Computed values

cubic calcium zirconium trioxide by hybrid DFT (HSE06) → calculated least direct gap 5.33 eV
H6O2NaAl3F12 (space group R-3m), gap: G0W0 by the Bethe-Salpeter equation (on r2SCAN's bands, from G0W0's gap) → calculated photon energy of the first bright exciton (counted from G0W0's gap) 11.04 eV
copper zinc gallium selenide CuZn2GaSe4 (space group P-42c) by hybrid DFT (HSE06) → calculated least direct gap 1.62 eV
Ti-Ga compound Ti2Ga3 (space group P4/m) by DFT (r2SCAN) → density 6.54 g/cm³, energy above competing phases -6 meV/atom, cohesive energy 4.08 eV/atom, states at Fermi level 0.52 per eV per atom
dysprosium nickel boride DyNi4B4 (space group R-3m) by DFT (PBE) (remark: 4f moments left out) → net moment 0.0 μB/atom
K8Li8Cd3S11 (space group R3m) by r2SCAN+rVV10 → net moment 0.0 μB/atom
Heusler SnHfCo2, double counting: fixed, kelvin: 600 by PBEsol+DMFT at 600 K with a fixed double counting → magnetic ions' share of the states at the poorer edge of the gap by DMFT, taken as 0 if there is no gap or a wide band sets it 0.0 %
PbMnB2O6 (space group R-3) by r2SCAN+U → largest atomic moment 4.27 μB, magnetisation 0.00 T, lead of parallel spins over the best other order -11 meV per magnetic atom
iron palladium fluoride FePdF5 (space group P-1), transition: Curie by r2SCAN linear response, Monte Carlo → Curie temperature by linear response 378 K
TiMnNi2Be4 (space group I4/mmm) by r2SCAN+rVV10 → density 5.31 g/cm³, energy above competing phases 109 meV/atom, cohesive energy 4.50 eV/atom, states at Fermi level 0.45 per eV per atom
Ta-Ni-Ir compound TaNiIr2 (space group P4/mmm) by DFT (r2SCAN) → energy of formation -0.6 eV/atom
rubidium tin iodide Rb5Sn2I3 (space group C2) by hybrid DFT (HSE06) → calculated least direct gap 1.59 eV